Simulation summary

When a Cl–N defect pair (ClO–NO) in monoclinic zirconium oxide (charge -1, spin 1/2, on the O site with 4 Zr at a mean 2.21 Å and the O site with 3 Zr at a mean 2.09 Å, about C1 symmetry, nucleus: Zr with 7 O at 2.06 to 2.30 Å, 5.56 Å from the atom with the most spin) is calculated with DD-PBE0 on HSE06 geometries (remark: hardly checked against measurements for such a metal; the orbital term is left out, and may be large; the isotropic part lacks core polarization), the anisotropic component (A∥ − A_iso)/2 of the ⁹¹Zr hyperfine tensor is 0.33 MHz.